Calculated properties

[transition-state theory on RPBE//r2SCAN+rVV10] Ge(001)-(2×1) with no spectator adsorbates around the reaction site, reaction NH* → N* + H* (decomposition of an adsorbed fragment; the group's H moves to a surface Ge atom that is bonded to its site) bridging neighbouring atoms of two dimers in one row (Ge and Ge), 2.56 nm² cell (remark: r2SCAN+rVV10 missed its lab check on barriers; the surface rearranged as it relaxed): common logarithm of the reaction rate constant over the barrier (s⁻¹) at T = 300 °C = -5.7, common logarithm of the reaction rate constant over the barrier (s⁻¹) at T = 400 °C = -2.9, common logarithm of the reaction rate constant over the barrier (s⁻¹) at T = 500 °C = -0.8
[transition-state theory on HSE06-D3(BJ)//r2SCAN+rVV10] β-Si3N4(0001) with 6.0 NH2 and 6.0 NH per nm², etch step (*N)2(*NH)SiH + HF(g) → (*N)2(*NH)SiF + H2(g) (HF replacing H), 1.50 nm² cell (remark: r2SCAN+rVV10 missed its lab check on barriers): common logarithm of the rate coefficient in s⁻¹ for crossing the barrier from the adsorbed state at 25 °C = -18.2, common logarithm of the rate coefficient in s⁻¹ for crossing the barrier from the adsorbed state at 250 °C = -4.8, common logarithm of the rate coefficient in s⁻¹ for crossing the barrier from the adsorbed state at 600 °C = 2.4
[transition-state theory on r2SCAN+rVV10] α-cristobalite SiO2(101) with 4.9 single silanols per nm², reaction O-V(NMe2)3* → O-V(NMe2)(NMeCH2)* + HNMe2 (hydrogen transfer between ligands; following O-H* + V(NMe2)4 → O-V(NMe2)3* + HNMe2; the grafted V is bonded to one O of the surface), 1.63 nm² cell (remark: not checked against measurements; the reference surface isn't in its lowest form): log₁₀ of the first-order rate constant for crossing the barrier from the start of the path, in s⁻¹, at 100 °C = -8.2, log₁₀ of the first-order rate constant for crossing the barrier from the start of the path, in s⁻¹, at 200 °C = -3.8, log₁₀ of the first-order rate constant for crossing the barrier from the start of the path, in s⁻¹, at 300 °C = -0.9, log₁₀ of the first-order rate constant for crossing the barrier from the start of the path, in s⁻¹, at 400 °C = 1.1
[transition-state theory on HSE06-D3(BJ)//r2SCAN+rVV10] hydroxylated monoclinic-phase HfO2(-111) at 2.3 terminal OH, 2.3 bridging OH and 2.3 H2O per nm², reaction O-H* + TiCl4 → O-TiCl3* + HCl (first ligand exchange), 1.31 nm² cell (remark: r2SCAN+rVV10 missed its lab check on barriers; a lower path may exist; other bonds change too): common logarithm of the rate coefficient in s⁻¹ for reaction from the adsorbed state at T = 100 °C = 1.5, common logarithm of the rate coefficient in s⁻¹ for reaction from the adsorbed state at T = 200 °C = 3.8, common logarithm of the rate coefficient in s⁻¹ for reaction from the adsorbed state at T = 300 °C = 5.3, common logarithm of the rate coefficient in s⁻¹ for reaction from the adsorbed state at T = 400 °C = 6.4
[transition-state theory on ωB97M-V//r2SCAN+rVV10 with a CCSD(T) cluster correction] Si(100)-(2×1) passivated with one F per dimer atom (two per dimer), etch step (*Si)GeF3 → *SiF + GeF2(g) (GeF2 leaving; once the site has reacted with 2 F2; Ge in place of the reacting Si atom), 1.18 nm² cell (remark: r2SCAN+rVV10 missed its lab check on barriers): log10(k [s⁻¹]) of the activated step at 25 °C = -9.5, log10(k [s⁻¹]) of the activated step at 250 °C = 0.2, log10(k [s⁻¹]) of the activated step at 600 °C = 5.4
[transition-state theory on HSE06-D3(BJ)//r2SCAN+rVV10] chlorinated α-Al2O3 (0001) surface with 5.1 terminal Cl and 5.1 bridging OH groups per square nanometre, reaction O-H* + ZnEt2 → O-ZnEt* + C2H6 (first ligand exchange), 1.37 nm² cell (remark: r2SCAN+rVV10 missed its lab check on barriers; a lower path may exist): log10 of the rate coefficient in s⁻¹ for crossing the barrier out of the adsorbed state at 100 °C = 5.0, log10 of the rate coefficient in s⁻¹ for crossing the barrier out of the adsorbed state at 200 °C = 6.7, log10 of the rate coefficient in s⁻¹ for crossing the barrier out of the adsorbed state at 300 °C = 7.8, log10 of the rate coefficient in s⁻¹ for crossing the barrier out of the adsorbed state at 400 °C = 8.6